| Compound | Space group | Method | Computed E_g^SOC [eV] |
|---|---|---|---|
| Ga₁₅InCdHg₇O₃₂ | R3m | HSE06 | 2.19 |